First-principles data

tetragonal GaFeTa4 (P4/mcc, no. 124) (gap: HSE06) was studied in Meep, on r²SCAN, where its mask ΔBF between two pitches equals 5.4 nm and its dense L/S contrast of the mask equals 95.1 %.